| Compound | Space group | Method | Hole effective mass (harmonic mean over directions) [m₀] |
|---|---|---|---|
| BaBeGeO4 | No. 8 | DFT (LDA) | 2.134 |